DFT results

MACE-MPA-0 (machine-learned potential) predicts that Mo2Ru5Co (No. 38) has an enthalpy of formation of 0.0 eV atom⁻¹.

rSCAN predicts that ordered GaP0.5As0.5 (No. 156) ((0001) in-plane biaxial strain of +2.4%, no out-of-plane cell relaxation) has a calculated E_g^dir of 0.960 eV. In the lab, GaP0.5As0.5 (alloy, F-43m) shows a smallest direct gap of 2.04 eV (polycrystal, 1e+17 carriers per cm³, 300 K, electroreflectance).

DFT-PBE gives Ag3Au (No. 221) (keeping the Ag3In lattice) (remark: without LO-TO splitting) a highest optical phonon frequency at Γ of 126 1/cm.

MACE-MPA-0 (machine-learned potential) gives Sr2BiFeO6 (Fm-3m) (remark: not the ground state) a polycrystalline longitudinal sound velocity of 6.087 km s⁻¹, a speed of sound (shear waves, polycrystal) of 3.279 km s⁻¹ and an elastic Debye temperature θ_D of 453.7 K.

MACE-MPA-0 (machine-learned potential) gives ScInAlN3 (No. 156) (under uniaxial strain of -0.75% in the [11-20] direction) an E(ε) − E(0) of 0.570 meV/atom and a tension-positive uniaxial stress of -2.227 GPa.

DFT-PBEsol predicts that MgZnGa4O8 (No. 216) has a directionally averaged hole effective mass (harmonic mean) of 2.333 mₑ.

DFT-r2SCAN gives AuIn (No. 164) (remark: doubtful) a ⟨v_F⟩ of 9.099 10⁵ m/s.

DFT (LDA) gives Fe2PtNi9 (No. 123) a total magnetic moment per atom of 0.9 μB per atom.

DFT (LDA) predicts that Ba2TiSnO6 (No. 225) (keeping the Ba2ZrSnO6 lattice) has a calculated E_g^dir of 2.638 eV.

DFT-PBEsol gives In4Ga2As3Sb3 (No. 38) (at a pressure of 6 GPa) an electronic density of states near the Fermi level (within about 0.4 eV) of 0.314 states/eV per atom.

PW91 gives Fe3Co2Ni7 (P-4m2) (-2.4% biaxial strain in the (001) plane) a total magnetic moment per atom of 1.3 μB per atom.

DFT-PBEsol gives Ba2SbF (No. 123) a Voigt–Reuss–Hill shear modulus of 22.95 GPa, an E_VRH of 56.76 GPa, an elastic tensor component C11 of 73.03 GPa, an elastic tensor component C12 of 30.98 GPa, an elastic tensor component C13 of 13.96 GPa and an elastic tensor component C33 of 63.53 GPa.